DFT results

According to r2SCAN+rVV10, K3LaBi2S6 (C2/m) has a Bi quadrupolar coupling constant C_Q (absolute value) of 8.25 MHz and a position of the highest-frequency peak in the bismuth NQR spectrum of 1.37 MHz.